Simulation summary

Compound & Space group & System & Functional & Remark & Result \\
\hline
ZnMoO$_4$ & P2/c, monoclinic & temperature: 300 & Boltzmann equation in PBEsol & - & isotropic average of κ$_{ph}$ at T = 300 K from the Peierls-Boltzmann equation at the PBEsol level 3.53 W m-1 K-1; lowest directional κ$_L$ at 300 K from the PBEsol phonon Boltzmann transport equation 1.87 W m-1 K-1; max/min anisotropy ratio of κ$_{lat}$ at 300 K from Boltzmann transport calculations using the PBEsol functional 2.81; mean relative phonon linewidth at 300 K (BTE, PBEsol) 3.17 %; coherence fraction κ$_C$/κ$_L$ at 300 K (PBEsol, BTE) 12.14 % \\
Ag2In2Te3S & C2 & temperature: 300 & Boltzmann equation in PBEsol & - & isotropic average of κ$_{ph}$ at T = 300 K from the Peierls-Boltzmann equation at the PBEsol level 1.49 W m-1 K-1; lowest directional κ$_L$ at 300 K from the PBEsol phonon Boltzmann transport equation 1.30 W m-1 K-1; max/min anisotropy ratio of κ$_{lat}$ at 300 K from Boltzmann transport calculations using the PBEsol functional 1.23; mean relative phonon linewidth at 300 K (BTE, PBEsol) 4.90 %; coherence fraction κ$_C$/κ$_L$ at 300 K (PBEsol, BTE) 5.09 % \\
Al$_2$SiTe & I$\bar{4}$2d, tetragonal & temperature: 300 & Boltzmann equation in PBEsol & - & isotropic average of κ$_{ph}$ at T = 300 K from the Peierls-Boltzmann equation at the PBEsol level 13.50 W m-1 K-1; lowest directional κ$_L$ at 300 K from the PBEsol phonon Boltzmann transport equation 11.99 W m-1 K-1; max/min anisotropy ratio of κ$_{lat}$ at 300 K from Boltzmann transport calculations using the PBEsol functional 1.19; mean relative phonon linewidth at 300 K (BTE, PBEsol) 0.87 %; coherence fraction κ$_C$/κ$_L$ at 300 K (PBEsol, BTE) 0.81 % \\
CuIn$_2$PSe$_2$ & I$\bar{4}$m2, tetragonal & temperature: 300 & Boltzmann equation in PBEsol & without scattering by electrons & isotropic average of κ$_{ph}$ at T = 300 K from the Peierls-Boltzmann equation at the PBEsol level 10.73 W m-1 K-1; lowest directional κ$_L$ at 300 K from the PBEsol phonon Boltzmann transport equation 9.10 W m-1 K-1; max/min anisotropy ratio of κ$_{lat}$ at 300 K from Boltzmann transport calculations using the PBEsol functional 1.27 \\